At the r2SCAN+rVV10 level, the reaction Al-O + H2O → Al-OH + H-O of one molecule with one Al-O bond in Al$_{2}$O$_{3}$ with an amorphous structure (at the transition state for one representative 1.79 Å Al–O bond, attacked Al coordinated by 4 O, leaving O by 3 Al at 125° and 134° to that bond) (remark: a learned potential made the glass; other bonds change too; the attacked bond doesn't fully break) shows a Bader charge of the attacked Al of 2.50 e, a Bader charge of the leaving O of -1.46 e, a Bader charge of the molecule's O of -1.50 e and a Bader charge of the transferred H of 0.56 e.
According to r2SCAN+rVV10, the reaction Al-O + HF → Al-F + H-O of one molecule with one Al-O bond in Al$_{2}$SiO$_{5}$ with an amorphous structure (at one 1.72 Å bond picked for a low transition state, with the attacked Al bonded to 4 O, and the leaving O to 1 Si and 1 Al at an angle of 121° to the bond, with the molecule beside it, before it reacts) (remark: a learned potential made the glass) has a Bader charge of the attacked Al of 2.51 e, a Bader charge of the leaving O of -1.60 e, a Bader charge of the molecule's F of -0.84 e and a Bader charge of the transferred H of 0.77 e.
According to r2SCAN+rVV10, the reaction Al-O + NH3 → Al-NH2 + H-O of one molecule with one Al-O bond in HfAl$_{2}$O$_{5}$ with an amorphous structure (for one 1.85 Å Al–O linkage taken as typical, its target Al having 5 bonds to O and its leaving O bridging 3 Al at 100° and 131° to the linkage, with the molecule at the site before reaction) (remark: a learned potential made the glass; other bonds change too) has a Bader charge of the attacked Al of 2.50 e, a Bader charge of the leaving O of -1.65 e, a Bader charge of the molecule's N of -1.45 e and a Bader charge of the transferred H of 0.47 e.
According to r2SCAN+rVV10, the reaction Al-N + NH3 → Al-NH2 + H-N of one molecule with one Al-N bond in AlN with an amorphous structure (at one 2.06 Å bond picked as typical, with the attacked Al bonded to 4 N, and the leaving N to 5 Al at angles of 90°, 96°, 110° and 154° to the bond, in the product) (remark: a learned potential made the glass; other bonds change too; the molecule falls apart with no barrier) has a Bader charge of the attacked Al of 2.40 e, a Bader charge of the leaving N of -1.96 e, a Bader charge of the molecule's N of -1.66 e and a Bader charge of the transferred H of 0.32 e.
At the r2SCAN+rVV10 level, the reaction Al-O + NH3 → Al-NH2 + H-O of one molecule with one Al-O bond in amorphous Zr2Al2O7 (at one 1.83 Å bond picked for a low transition state, with the attacked Al bonded to 5 O, and the leaving O to 2 Al and 1 Zr at angles of 111° and 127° to the bond, before the molecule comes) (remark: a learned potential made the glass) shows a Bader charge of the attacked Al of 2.50 e and a Bader charge of the leaving O of -1.53 e.
According to r2SCAN+rVV10, the reaction Al-N + H2O → Al-OH + H-N of one molecule with one Al-N bond in Al$_{3}$O$_{3}$N with an amorphous structure (at one 1.82 Å bond picked as typical, with the attacked Al bonded to 2 O and 2 N, and the leaving N to 4 Al at angles of 106°, 115° and 127° to the bond, in the product) (remark: a learned potential made the glass; other bonds change too; the attacked bond doesn't fully break) has a Bader charge of the attacked Al of 2.46 e, a Bader charge of the leaving N of -2.04 e, a Bader charge of the molecule's O of -1.52 e and a Bader charge of the transferred H of 0.42 e.
At the r2SCAN+rVV10 level, the reaction Al-O + H2O → Al-OH + H-O of one molecule with one Al-O bond in MgAl$_{2}$O$_{4}$ with an amorphous structure (initial state with the molecule next to one 1.83 Å bond chosen for a low-lying saddle point, target Al bound to 4 O, departing O bound to 3 Al at 112° and 131° from the bond) (remark: a learned potential made the glass; other bonds change too) shows a Bader charge of the attacked Al of 2.50 e, a Bader charge of the leaving O of -1.65 e, a Bader charge of the molecule's O of -1.44 e and a Bader charge of the transferred H of 0.67 e.